Computed values

Calculations on the gas-phase dissociative electron attachment e⁻ + NH2Cl → NH2 + Cl⁻ with r²SCAN-D4//ωB97X-D3(BJ) (remark: not checked against measurements) yield a thermochemical onset at 0 K of -1.12 eV.
With DFT-LDA, we obtain for a 4-layer stack of H-MoTe2 in AbA BcB CaC AbA stacking (sites lettered from the bottom, anions in capitals) (remark: not checked against measurements) an E$_{VBM}$ − E$_{vac}$ (top side) of -5.075 eV and a CBM energy referenced to the top-surface vacuum level of -4.320 eV.
With r²SCAN+rVV10 with HSE06 band edges, we obtain for interstitial Al in GeAsSe (Pnna) (in the growth that favours it most, with chemical potentials relative to the elements of -1.73 eV for Al) (remark: a lower state may be missing; not checked against measurements) an E$_{form}$ at the VBM (q = +2) of 1.22 eV, an E$_{form}$ at the VBM (q = +1) of 2.05 eV, an E$_{form}$ at the VBM (q = 0) of 3.56 eV, an E$_{form}$ at the VBM (q = -1) of 5.05 eV, an E$_{form}$ at the VBM (q = -2) of 7.51 eV and a formation energy with the Fermi level at midgap of 3.18 eV.
Calculations on SiClF* ⟶ SiF* + Cl* at the Si-terminated (011) facet of PtSi (lattice constants b < a < c) with r²SCAN+rVV10//rev-vdW-DF2 (remark: the same calculation in rev-vdW-DF2 missed its lab check) yield an activation barrier relative to the adsorbed reactant of 0.50 eV.
With harmonic transition-state theory on optB88-vdW//rev-vdW-DF2, we obtain for the reaction Rh(C2H4)2(acac)* → Rh(C2H4)2* + acac* on Rh(211) (acac: acetylacetonate) (remark: the same calculation in rev-vdW-DF2 missed its lab check on barriers; a pose with a barely broken bond is lower) a log10 of the reverse rate constant in s⁻¹ at 300 °C, per site at unit coverages of -2.5.
With r2SCAN meta-GGA, we obtain for Ar migration by the interstitial mechanism in HfZrO4 (Pc) (an ordered alloy, path: the lowest for long-range travel along one line, charge 0) (remark: depends on the cell's size; a rival form or path lies close; not checked against measurements) a migration volume ΔV$_m$ = ∂E$_m$/∂P of -0.1 Å^3, a rate of change of the diffusion barrier with equibiaxial tensile strain in the (001) plane of 111 meV/% and a dE_m/dε (uniaxial stress ∥ [100], tensile ε > 0) of 65 meV/%.
With r2SCAN meta-GGA, we obtain for orthorhombic (oIII, Pca2_1) Hf$_{0.5}$Zr$_{0.5}$O$_2$ with 1.56% of its oxygen sites left vacant without charge compensation (in-plane cell vectors of the polar phase's (001) plane scaled by -2% biaxial strain, own orientation of lowest energy, one special quasi-random Hf$_{16}$Zr$_{16}$O$_{63}$ cell) (remark: not checked against measurements) a ΔE vs. polar Pca21 film of -21.4 meV per formula unit.
Calculations on a surface Al atom (bonded to 6 Ru and 4 Al, and to Ga of the adsorbate; 0.1 Å below the adsorbate-free surface's top heavy atom; one of 2 alike) beside reacted GaEt3 (split into C2H5Ga (on Al and Ru) and 2 × C2H5 (on Ru)) on clean RuAl(110) surface (surface coverage 1.00 nm⁻²) with r²SCAN+rVV10 (remark: other products may be lower) yield a minimum Al–Ru bond length of 2.51 Å, an Al-Ru bond length (max) of 2.64 Å, a minimum bond distance r$_{min}$(Al–Al) of 2.86 Å, a longest Al–Al bond length of 3.00 Å and a length of the Al-Ga bond to the adsorbed species of 2.81 Å.
With r²SCAN+rVV10, we obtain for the reaction SiH2* → SiH* + H* (further dissociation; following SiH4 → SiH3* + H* and then SiH3* → SiH2* + H*; the grafted Si is bonded to three Ru of the surface) on Ru(0001) surface, no adsorbates or surface termination groups (surface supercell of 1.01 nm²) (remark: a ligand had already left the adsorbed group, unlike in the equation; the saddle may be that of another motion; the starting fragment isn't quite the equation's) a d(Si–H) at the TS (bond cleaved) of 1.82 Å and a lower bound on the magnitude of the imaginary frequency at the transition state of 426 cm-1.
With r²SCAN-D4//ωB97X-D3(BJ), we obtain for the gas-phase DEA reaction BCl$_2$(OSiH$_3$) + e⁻ → BCl(OSiH$_3$) + Cl⁻ (remark: not checked against measurements) a thermochemical onset at 0 K of 1.43 eV.
With r²SCAN on r²SCAN+rVV10 geometries, we obtain for a C atom (bonded to O and 3 C; one of 3 alike) of gaseous tris(tert-butoxo)bismuth (Bi(OtBu)3) (isolated molecule) a Bader effective charge of carbon in the ground state of 0.55 e, a Bader charge of C with the core hole (hole charge included) of -0.53 e and a range (max − min) of C 1s shifts over like atoms in the initial-state approximation of 0.32 eV.
With r2SCAN meta-GGA, we obtain for an arsenic vacancy defect next to nitrogen on the arsenic site in zincblende GaAs (F-43m) (charge -1, C1 symmetry, local vibrational mode: the 3rd highest of 3) a vibrational frequency in the harmonic approximation of 407 cm-1, a harmonic frequency calculated in the 64-atom host supercell with one k-point of 418 cm-1 and a harmonic vibrational frequency with the defect's ¹⁴N replaced by ¹⁵N of 395 cm-1.
Calculations on a Ga atom (with a share of the trapped electrons; neighbours O at 1.82, 1.86 and 1.90 Å; nearest metal In at 2.60 Å; 3.54 Å from the defect) at an O vacancy holding one H (charge -1; as H on metal; the missing O was bonded to 1 In, 1 Ga and 1 Zn; nearest metals Zn at 1.8 Å, In at 2.3 Å, Ga at 2.8 Å, Zn at 3.2 Å and Ga at 3.5 Å) in amorphous mixed oxide of indium, gallium and zinc in the atomic proportions 1:3:2 with HSE06 ΔSCF on r²SCAN geometries (remark: not checked against measurements; a learned potential made the glass; metals trap two of the electrons, and in HSE06 such forms are almost never as stable as charge +1; includes a lasting rearrangement of the glass; without the cell's charged background, about 0.2 eV higher per unit of positive charge) yield a Ga 2p core-level binding energy shift relative to the Ga average in the defect-free film of -0.43 eV.
With r2SCAN meta-GGA, we obtain for the 96 O atoms in amorphous InGaZnO4 (cooled at 270 K/ps) (defect-free, quenched sample 8) (remark: not checked against measurements; a learned potential made the glass) an average initial-state O 1s binding energy shift of the 8 atoms bonded to 2 In and 1 Zn, relative to the average over all O atoms of -0.31 eV, an average initial-state O 1s binding energy shift of the 3 atoms bonded to 2 In and 2 Zn, relative to the average over all O atoms of -0.04 eV, an average initial-state O 1s binding energy shift of the 3 atoms bonded to 3 In and 1 Ga, relative to the average over all O atoms of 0.33 eV, an O 1s XPS binding energy shift from the all-O average (initial-state approximation, mean of the 3 sites coordinated to 4 In) of -0.12 eV, an average initial-state O 1s binding energy shift of the 11 atoms bonded to 1 In and 2 Ga, relative to the average over all O atoms of 0.01 eV and an initial-state ⟨ΔE$_B$⟩ for O 1s (14 sites coordinated by 1 In, 1 Ga and 1 Zn, relative to ⟨E$_B$⟩ of all O sites) of -0.25 eV.
With CCSD(T)//ωB97X-D3(BJ), we obtain for electron-induced dipolar dissociation (DD) of an isolated PdH molecule into Pd⁺ and H⁻ (remark: not checked against measurements; includes a large, rough spin-orbit shift) a thermochemical onset at 0 K of 9.85 eV.
Calculations on a short-circuited Ag(001)/KNbO$_3$(001)/Ag(001) capacitor with a tetragonal P4mm film (16 cation planes thick, ending in NbO2 below and KO above, fcc Ag strained to fit the film, abrupt single-domain model, polarized toward the top interface, reached by spontaneous reversal from the opposite polarity, at the interface that the polarization points toward) with r²SCAN+rVV10 (remark: not checked against measurements) yield a distance between the film's outermost cation plane and the first electrode plane of 2.90 Å, a buckling of the interfacial electrode plane of 0.31 Å, a Bader charge per unit area of the electrode half nearer the interface of 0.16 e/nm², a mean Bader charge on the outermost oxygen atoms of the film of -1.15 e and a max. height of film O above the film's terminating cation layer of -0.03 Å.